Computed values

amorphous 1:3:2 indium-gallium-zinc oxide, Ga atom (bonded to 4 O; 3.25 Å from the defect) at an O vacancy (charge 0; the missing O was bonded to 2 Ga and 1 Zn; nearest metals Ga at 1.7 Å, Ga at 1.7 Å, Zn at 2.8 Å, Ga at 3.2 Å and Ga at 3.3 Å)
functional: DFT (r2SCAN)
remark: such values missed their lab check; a learned potential made the glass; the sign means little, as η is near 1
quadrupole coupling C_Q of ⁷¹Ga: -7.7 MHz
field-gradient asymmetry η: 0.93

anatase (TiO2), N-on-O substitution, overall spin moment 0 μB when the defect charge is +7, 1 μB when it is +6
functional: DFT (r2SCAN)
remark: it has rearranged away from the named sites; the same atoms are lower as another defect; one charge is never the lowest (negative U); an unsure charge correction; the carrier changes its orbital on the way; the host also self-traps holes; from an extrapolated curve; such barriers missed their lab check, and real ones can be far lower
classical capture barrier from the configuration-coordinate curves (hole capture at charge +6): 0.07 eV
Marcus capture barrier (hole capture at charge +6): 0.07 eV

CH3CH2O adsorbed on Ru(0001) precovered with 1.3 dmbd per nm², 1.59 nm² cell, dmbd: 2,3-dimethylbutadiene
functional: rev-vdW-DF2
remark: this method missed its lab check on clean surfaces
formation energy (against CH4(g), H2O(g) and H2(g)): 0.83 eV

one H atom on free-standing monolayer h-BN with a four-atom hole (one N and its three neighbours)
functional: RPBE-D3(0) on r2SCAN+rVV10 geometries
remark: barely checked against measurements
binding energy (at its deepest site, against the free atom, positive if bound): 3.98 eV
energy relative to ½ H2 (at its deepest site): -1.70 eV
energy relative to an adatom on the pristine sheet (at its deepest site): -3.94 eV

hydroxylated α-Al2O3(0001) slab bearing 15.3 bridging OH per square nanometer of surface, band of the skeletal bend at CH bonded to two C (the 3rd highest in wavenumber of 4 such; one mode per cell) at the reacting site after the step O-H* + SiPh(OMe)3 → O-SiPh(OMe)2* + MeOH, 1.4 nm² surface cell
functional: r2SCAN+rVV10
remark: not checked against measurements; the product may have lower forms
infrared intensity (per cell, field normal to the surface): 1.5 km/mol

β-Si3N4(0001) with 6.0 NH2 and 6.0 NH per nm², band of the antisymmetric Si-N stretch of NH bonded to two Si (one mode per cell) at the reacting site before the step Ru(chd)(CO)3 → Ru(chd)(CO)2* + CO (chd = 1,3-cyclohexadiene), 1.5 nm² cell
functional: r2SCAN+rVV10
remark: not checked against measurements; less sure, as it couples to atoms that were held
infrared intensity (per cell, field normal to the surface): 3.3 km/mol

a Si dangling bond (backed by three Si) with added F near the interface of HfSiO4 on Si(001), 0.7 Å into the Si from interface 1, the upper (001) face of Si against HfSiO4
functional: hybrid DFT (HSE06)
remark: one site in one model; the site was built around H, so may be tight; a lower structure may be missing; not checked against measurements
binding energy (positive if bound) relative to a free F atom (charge 0 before and after): 5.47 eV
binding energy (positive if bound) relative to a free F atom (Fermi level at the VBM of Si): 5.36 eV
binding energy (positive if bound) relative to a free F atom (Fermi level at mid-gap of Si): 5.47 eV
binding energy (positive if bound) relative to a free F atom (Fermi level at the CBM of Si): 5.27 eV

hydroxylated wurtzite ZnO(0001), with 5.6 bridging OH per nm², ordered monolayer of the aminosilane C22H49NSi (O-H* + R-SiMe2(NMe2) → O-SiMe2R* + HNMe2, R = octadecyl), molecules packed at 2.22 per nm², 2 to a cell
functional: rev-vdW-DF2
remark: this kind of calculation missed its lab check; the polar slab has an unscreened field
monolayer thickness (from the uncoated surface's top atom to the molecules', not counting H): 12.2 Å

LaAlO3 glass, one Kr atom, at one cell's bottleneck, in a ring of 2 Al, 2 La and 4 O atoms, centred 2.11 Å from the nearest atom of the undisturbed glass, closest contact Kr to O 2.54 Å
functional: r2SCAN+rVV10
remark: a learned potential made the glass; bonds of the glass change; a lower path may be missing
length of the hop over the barrier: 2.9 Å
largest net move of an atom of the glass in the hop over the barrier: 0.9 Å
barrier of that single hop from its shallower side (at coarser settings): 0.34 eV
barrier of that single hop from its deeper side (at coarser settings): 2.52 eV

(100) facet of LiF, ligand transfer F* + WCl6 → Cl* + WFCl5, which hands Cl to a top Li atom (originally bonded to 5 F), 1.18 nm² supercell
functional: r2SCAN+rVV10
Bader charge of the reacting F atom at the transition state: -0.71 e
Bader charge of the reacting W atom at the transition state: 2.63 e
Bader charge of the reacting Cl atom at the transition state: -0.62 e

C at the bcc W Σ11 (332)[1-10] symmetric tilt boundary, 0.94 nm² per solute atom
functional: RPBE
remark: the same calculation in r2SCAN missed its lab check
segregation energy from an interstitial site in bulk W (negative if bound) (most stable site): -2.59 eV

ZrC (space group Fm-3m, cubic), Os interstitial
functional: RPBE on r2SCAN geometries
remark: not checked against measurements
solution energy (against bulk Os): 8.00 eV

silylated SiO2 (α-cristobalite, (101) face) with 2.4 –OSi(CH₃)₃ and 2.4 residual OH per nm², S atom (in F3S; bonded to 3 F, and to C of the surface) of reacted SF4 (split into CH3F3S (with CH3 from the slab, with no bond to the surface) and F (on Si)), adsorbed at an areal density of 0.61/nm²
functional: PBEsol ΔSCF on r2SCAN+rVV10 geometries
remark: not checked against measurements; one of several forms of this termination; other products may be lower
core-level S 2p3/2 binding-energy shift (relative to S bonded to 4 F in gaseous SF4): -3.95 eV

GaSb (space group F-43m, cubic), isotropic in-plane tensile strain, (100) orientation, out-of-plane lattice spacing optimized
functional: RPBE
mean in-plane true stress (at 0.8% biaxial strain): 0.55 GPa
mean in-plane true stress (at 2% biaxial strain): 1.33 GPa
mean in-plane true stress (at 4% biaxial strain): 2.48 GPa
mean in-plane true stress (at 6% biaxial strain): 3.44 GPa
mean in-plane true stress (at 8% biaxial strain): 4.21 GPa
mean in-plane true stress (at 10% biaxial strain): 4.85 GPa

transition state in the aqueous cleavage of the Si-O bond of Si(CH3)2(OH)-OH (a cluster model of a low-k organosilicate) by water (helped by H3PO4), 3 further explicit waters, etchant at 1 mol/L, direct path with no adduct; at this point: Si-O forms, Si-O breaks and H transfer
functional: B3LYP-D4/C-PCM
Si-O distance (bond to the leaving group): 1.877 Å
magnitude of the imaginary frequency: 131 cm-1
Si-O distance (forming bond): 2.373 Å
angle between the forming bond and the bond to the leaving group: 173 degrees

fluorinated monoclinic HfO2(-111), with 18.3 F per nm², reaction HfBr3* + F* + HBr(g) → HfBr4* + HF(g) at a top Hf atom (originally bonded to 6 F; already out on the surface, 6.3 Å from its lattice site), in a rebuilt form of the surface, 1.31 nm² cell
functional: HSE06-D3(BJ)//r2SCAN+rVV10
remark: not checked against measurements; a state may be metastable; the surface has many rebuilt forms, and lower ones may exist; the surface is metastable, as it has a lower form
reaction energy of the ligand's uptake: 0.33 eV